According to r2SCAN+rVV10, the band of the Si-O stretch of OH bonded to Si (mixed with the motion of the slab's own bonds; the lower in wavenumber of 2 such; 4 modes per cell) at the reacting site before the step O-H* + SiMe3(OEt) → O-SiMe2(OEt)* + CH4 on amorphous SiO2 with 4.1 OH per nm² (1.5 nm² cell) (remark: such values missed their lab check in r2SCAN+rVV10; one small patch, and a learned potential made the glass) has a minimum harmonic wavenumber among the band's modes of 917 cm-1, a harmonic wave number of the uppermost mode in the band of 998 cm-1, a harmonic vibrational frequency for an electric field normal to the surface of 992 cm-1 and a harmonic frequency ω as probed by a surface-parallel IR field of 952 cm-1.